Computed values

When the (0001) facet of NaZr27Bi18N18 (P3m1, No. 156) is calculated with DFT-r2SCAN, the γ_surf is 0.09 J/m2. When Ba2PdO3 (Immm, No. 71) is calculated with DFT-HSE06, the formation energy from the elements is -2.05 eV atom⁻¹. We ran DFT-r2SCAN on the neutral sulfur vacancy in CuScS2 (P3m1, No. 156) and found that its change in net spin moment caused by a single vacancy is 0.00 Bohr magnetons. We ran DFT-r2SCAN on Ca3Y7Ge6 (P312, No. 149) and found that its atomic volume is 25.7 Å³ per atom.